First-principles data

When the reaction O-H* + In(acac)3 → O-In(acac)2* + Hacac (first ligand exchange) on (010)-oriented β-Ga2O3 with a hydroxylated surface, 5.8 terminal and 5.8 bridge-bonded OH per nm² (1.37 nm² supercell) is calculated with HSE06-D3(BJ)//r2SCAN+rVV10 (remark: r2SCAN+rVV10 missed its lab check on barriers; crowded by its periodic images; the saddle may be that of another motion), the ΔE‡ (from the adsorbed state) is 0.68 eV, the apparent barrier referenced to separated reactants is -1.29 eV and the reverse barrier (from the adsorbed state) is 0.85 eV. When the etch step (*NH)(*O)SiF2 + H2O(g) → (*NH)SiF2(OH) + *OH (H2O breaking the Si-O back bond; once the site has reacted with 1 HF) on a-Si2N2O (1.7 NH2 nm⁻², 3.4 OH nm⁻², 3.4 NH nm⁻²) (Si site (starting bonds F 1.58, F 1.60, O 1.62, N 1.68 Å) whose 1.62 Å bond is broken, cell area 1.18 nm²) is calculated with r2SCAN+rVV10 (remark: this method missed its lab check on barriers; a higher saddle may lie on the way; its edge-sharing tetrahedra may be unusually reactive; one patch of a glass that a learned potential made; one site of one small amorphous model; the surface is metastable, as it has a lower form), the barrier height ΔE‡ above the adsorbed pre-reaction complex is 1.76 eV. We ran RPBE//r2SCAN+rVV10 on the reaction WF6 → WF5* + F* (dissociative adsorption) on bare Nb(110) (1.23 nm² cell) (remark: r2SCAN+rVV10 missed its lab check on barriers; a structure isn't fully relaxed; other bonds change too) and found that its energy barrier measured from the start of the path is 0.10 eV, its apparent barrier referenced to separated reactants is -0.95 eV and its reverse reaction barrier is 2.10 eV. We ran rev-vdW-DF2//r2SCAN+rVV10 on the reaction N-AlCl2* + NH2 → N-AlCl(NH2)* + Cl (ligand's substitution by a radical; following N-H* + AlCl3 → N-AlCl2* + HCl; the grafted Al is bonded to one N and two NH2 of the surface) on AlN(10-10) terminated by Al–NH2 and N–H groups (one per surface Al and N, respectively) (cell area 0.93 nm²) (remark: not checked against measurements; a barrierless path may exist) and found that its intrinsic activation energy (adsorbed state to transition state) is 0.38 eV, its E(TS) − E(separated reactants) is 0.11 eV, its backward activation energy from the adsorbed product complex is 0.91 eV and its effective barrier with desorption included (largest climb from any state to a later one along the reaction path) is 1.50 eV. We ran rev-vdW-DF2//r2SCAN+rVV10 on the reaction O-H* + SiMe(OMe)3 + H2O → O-SiMe(OMe)2* + MeOH + H2O (first ligand exchange) on α-cristobalite SiO2(101) surface with 4.9 single silanol groups/nm² (cell area 1.63 nm²) (remark: r2SCAN+rVV10 missed its lab check on barriers) and found that its intrinsic activation energy (adsorbed state to transition state) is 1.22 eV, its E(TS) − E(separated reactants) is -0.50 eV, its backward activation energy from the adsorbed product complex is 1.15 eV and its effective barrier with desorption included (largest climb from any state to a later one along the reaction path) is 1.23 eV. When the ligand transfer Cl* + Ga(CH3)3 → CH3* + GaCl(CH3)2, which hands CH3 to a top Ni atom (originally bonded to 5 Cl) on (10-14) facet of NiCl2 (1.44 nm² supercell) is calculated with HSE06-D3(BJ)//r2SCAN+rVV10 (remark: r2SCAN+rVV10 missed its lab check on barriers; a higher saddle may lie on the way; a lower path may exist; the saddle may be that of another motion), the barrier height measured from the adsorbed state is 1.22 eV, the energy of the TS referenced to the separated reactants is 0.44 eV and the backward barrier from the adsorbed product state is 0.02 eV. We ran HSE06-D3(BJ)//r2SCAN+rVV10 on the reaction N-Ta(NH2)(NMe2)3* + NH3 → N-Ta(NH2)2(NMe2)2* + HNMe2 (co-reactant's ligand exchange; following N-H* + Ta(NMe2)5 → N-Ta(NMe2)4* + HNMe2 and then N-Ta(NMe2)4* + NH3 → N-Ta(NH2)(NMe2)3* + HNMe2; the grafted Ta is bonded to one NH of the surface) on β-Si3N4(0001) slab with 6.0 NH2 and 6.0 NH surface sites per nm² (cell area 1.50 nm²) (remark: r2SCAN+rVV10 missed its lab check on barriers) and found that its intrinsic activation energy (adsorbed state to transition state) is 0.85 eV, its E(TS) − E(separated reactants) is 0.45 eV, its backward activation energy from the adsorbed product complex is 0.40 eV and its effective barrier with desorption included (largest climb from any state to a later one along the reaction path) is 0.85 eV. When the ligand transfer F* + TiCl4 → Cl* + TiFCl3, which hands Cl to a top Hf atom (originally bonded to 6 F) on amorphous form of HfF4 (1.39 nm² supercell) is calculated with RPBE//r2SCAN+rVV10 (remark: r2SCAN+rVV10 missed its lab check on barriers; a higher saddle may lie on the way; a lower path may exist; one site of one small amorphous model), the barrier height measured from the adsorbed state is -0.16 eV, the energy of the TS referenced to the separated reactants is 0.38 eV and the backward barrier from the adsorbed product state is -0.07 eV. We ran HSE06-D3(BJ)//r2SCAN+rVV10 on the reaction SiH3Cl(g) → SiH3* + Cl* (dissociative adsorption) at two top atoms that face each other across a trough (bare Si and bare Si) on otherwise H-covered Si(110) (1.25 nm² cell) (remark: r2SCAN+rVV10 missed its lab check on barriers) and found that its ΔE‡ (from the adsorbed state) is 0.47 eV, its apparent barrier referenced to separated reactants is 0.09 eV, its reverse reaction barrier is 2.62 eV and its overall barrier height, largest energy difference between any state and a later, higher one is 0.47 eV. We ran ωB97M-V//r2SCAN+rVV10 on the etch step (*GeH)(*Si)2Si(OH) + H2O(g) → (*Si)2Si(OH)2 + *GeH2 (H2O breaking the Si-Ge dimer bond) on Si0.5Ge0.5(100) with Si–Ge heterodimers capped by OH at Si and H at Ge, on alternate sides of the row (initial Si coordination: O at 1.66, Si at 2.35, Si at 2.37, Ge at 2.47 Å, lateral cell area 1.22 nm²) (remark: r2SCAN+rVV10 missed its lab check on barriers; one random arrangement of the alloy) and found that its barrier height measured from the adsorbed state is 1.35 eV, its energy of the TS referenced to the separated reactants is 0.74 eV and its Ea,rev is 1.88 eV. When the etch step Br2(g) → Br (held as an anion, near the surface but with no covalent bond to it) + Br (on the site's own Ge and its neighbour Ge), with the surface's Ge-Ge parted (the first reaction of Br2 near the Ge-Ge back bond of (*Ge)(*GeH)2GeBr) on Ge(110), with one H on each top Ge atom (1.36 nm² cell) is calculated with HSE06-D3(BJ)//r2SCAN+rVV10 with a ωB97M-V cluster correction (remark: r2SCAN+rVV10 missed its lab check on barriers; a lower path may exist; another bond may react more easily), the barrier height measured from the adsorbed state is 1.33 eV, the energy of the TS referenced to the separated reactants is 1.04 eV, the Ea,rev is 0.44 eV and the maximum energy climb along the reaction path, from any state to a later one is 1.33 eV. We ran rev-vdW-DF2//r2SCAN+rVV10 on the etch step *AsH + HI(g) → I (on 2 Ga) + *AsH-H (HI splitting its H-I bond) on GaAs(100)-(2×2), ending in As dimers with one H each (1.28 nm² cell) (remark: not checked against measurements) and found that its barrier height measured from the adsorbed state is 0.52 eV, its energy of the TS referenced to the separated reactants is 0.19 eV, its Ea,rev is 1.11 eV and its maximum energy climb along the reaction path, from any state to a later one is 0.52 eV. When the ligand transfer Cl* + Zn(C2H5)2 → C2H5* + ZnCl(C2H5), which hands C2H5 to a top Pd atom (originally bonded to 4 Cl) on α-PdCl2(110) (1.55 nm² supercell) is calculated with r2SCAN+rVV10 (remark: this method missed its lab check on barriers), the barrier height measured from the adsorbed state is 0.71 eV, the energy of the TS referenced to the separated reactants is -0.03 eV, the backward barrier from the adsorbed product state is 1.13 eV and the overall activation energy with desorption included, taken as the largest climb from any state to a later one is 0.87 eV. When the reaction H(g) + Cl* → HCl(g) (abstraction by a radical) at a surface Sn atom next to Ge on Cl/Ge(001)-(2×1) (2.56 nm² supercell) is calculated with HSE06-D3(BJ)//r2SCAN+rVV10 (remark: r2SCAN+rVV10 missed its lab check on barriers), the ΔE‡ (from the adsorbed state) is 0.10 eV, the apparent barrier referenced to separated reactants is 0.08 eV, the reverse reaction barrier measured from an intermediate is 1.45 eV and the overall reaction barrier, maximum energy rise from any state to a subsequent state, including product desorption is 0.30 eV. We ran r2SCAN+rVV10 on the ligand transfer F* + SiCl4 → Cl* + SiFCl3, which hands Cl to a top Al atom (originally bonded to 2 O and 2 F; already with 1 Cl in place of as many F) on fluorinated α-Al2O3(0001), with 10.2 F per nm² (1.37 nm² cell) (remark: this method missed its lab check on barriers; a lower path may exist; the starting surface has a lower form) and found that its barrier height measured from the adsorbed state is 1.73 eV, its energy of the TS referenced to the separated reactants is 1.34 eV and its backward barrier from the adsorbed product state is 0.98 eV. We ran r2SCAN+rVV10 on the reaction Si2H6(g) → SiH3* + SiH3* (dissociative adsorption) at the two atoms of one dimer (bare As and bare As) on clean InAs(001)-β2(2×4) (the dimer is a top one, 2.96 nm² cell) (remark: this method missed its lab check on barriers) and found that its ΔE‡ (from the adsorbed state) is 1.73 eV, its apparent barrier referenced to separated reactants is 1.35 eV, its reverse reaction barrier is 1.12 eV and its overall barrier height, largest energy difference between any state and a later, higher one is 1.73 eV. We ran ωB97M-V//r2SCAN+rVV10 on the reaction Cl* + H* → HCl(g) (recombinative desorption) at two bonded surface atoms (Al-Cl and Sb-H) on otherwise uncovered (110) surface of AlSb (1.61 nm² supercell) (remark: r2SCAN+rVV10 missed its lab check on barriers) and found that its activation energy barrier (Ea) is 1.74 eV, its backward barrier from the adsorbed products is 0.45 eV and its overall reaction barrier, maximum energy rise from any state to a subsequent state, including product desorption is 1.74 eV. We ran PBE0-D3(BJ) on r2SCAN+rVV10 geometries on the reaction Al-O + H2O → Al-OH + H-O of one molecule with one Al-O bond in amorphous LaAlO3 (at the bond with the lowest transition state found) (remark: barely checked against measurements; a learned potential made the glass; probably about 0.2 eV too low, to judge by coupled cluster on molecules; the search is unsure in glasses with a metal; the molecule may have easier ways to react; the attacked bond doesn't fully break; includes the molecule's move from another atom, where it may react more easily) and found that its barrier height from the molecule's lowest-energy configuration adjacent to the bond is 0.08 eV. We ran ωB97M-V//r2SCAN+rVV10 on the ligand transfer F* + HI → I* + HF, which hands I to the added Zr atom (originally bonded to 6 F) on β-ZrF4(100) plus one ZrF4 formula unit (1.54 nm² supercell) (remark: r2SCAN+rVV10 missed its lab check on barriers) and found that its barrier height measured from the adsorbed state is 0.50 eV, its energy of the TS referenced to the separated reactants is 0.20 eV, its backward barrier from the adsorbed product state is 0.28 eV and its overall activation energy with desorption included, taken as the largest climb from any state to a later one is 0.75 eV. When the ligand transfer F* + AlCl(CH3)2 → CH3* + AlFCl(CH3), which hands CH3 to a top La atom (originally bonded to 9 F; already with 1 CH3 in place of as many F) on (0001) facet of LaF3 (1.33 nm² supercell) is calculated with RPBE//r2SCAN+rVV10 (remark: r2SCAN+rVV10 missed its lab check on barriers; a higher saddle may lie on the way; a lower path may exist), the barrier height measured from the adsorbed state is 2.14 eV, the energy of the TS referenced to the separated reactants is 1.61 eV and the backward barrier from the adsorbed product state is 0.66 eV. When the reaction Ga(C2H5)3(g) → Ga(C2H5)2* + C2H5* (dissociative adsorption; Ga(C2H5)2 goes to the Sb atom and C2H5 to the Ga atom) at two bonded surface atoms (bare Ga and bare Sb) on clean (110) face of GaSb (1.58 nm² supercell) is calculated with HSE06-D3(BJ)//r2SCAN+rVV10 (remark: r2SCAN+rVV10 missed its lab check on barriers), the ΔE‡ (from the adsorbed state) is 0.34 eV, the apparent barrier referenced to separated reactants is -1.06 eV, the reverse reaction barrier is 0.71 eV and the overall barrier height, largest energy difference between any state and a later, higher one is 0.34 eV. When the reaction Mg-O + HF → Mg-F + H-O of one molecule with one Mg-O bond in vitreous MgAl2O4 (at one 1.96 Å bond chosen for a low-lying TS, where the attacked Mg has 5 O neighbors and the leaving O has 2 Al and 1 Mg, at 109° and 133° to the bond) is calculated with PBE0-D3(BJ) on r2SCAN+rVV10 geometries (remark: barely checked against measurements; a learned potential made the glass; other bonds change too; probably about 0.2 eV too low, to judge by coupled cluster on molecules; the search is unsure in glasses with a metal; includes the molecule's move from another atom, where it may react more easily; the attacked bond doesn't fully break), the barrier height from the molecule's lowest-energy configuration adjacent to the bond is 0.28 eV. When the reaction O-H* + (O)2Ti(NMe2)2* → (O)3Ti(NMe2)* + HNMe2 (later ligand exchange; following O-H* + Ti(NMe2)4 → O-Ti(NMe2)3* + HNMe2 and then O-H* + O-Ti(NMe2)3* → (O)2Ti(NMe2)2* + HNMe2; the grafted Ti is bonded to two O of the surface) on hydroxylated anatase TiO2(001), with 4.7 terminal OH per nm² (1.28 nm² cell) is calculated with r2SCAN+rVV10 (remark: this method missed its lab check on barriers; a lower path may exist; the proton has already passed before the step; the starting fragment isn't quite the equation's), the ΔE‡ (from an intermediate) is 0.63 eV. When the reaction Sn-O + HF → Sn-F + H-O of one molecule with one Sn-O bond in vitreous ZnSnO3 (single 2.05 Å bond picked for low TS energy, attacked Sn 6-fold coordinated by O, leaving O 3-fold coordinated by Sn with its other bonds at 109° and 144° to this one) is calculated with r2SCAN on r2SCAN+rVV10 geometries (remark: barely checked against measurements; a learned potential made the glass; probably about 0.2 eV too low, to judge by coupled cluster on molecules; the search is unsure in glasses with a metal; the attacked bond doesn't fully break), the barrier height from the molecule's lowest-energy configuration adjacent to the bond is 0.25 eV.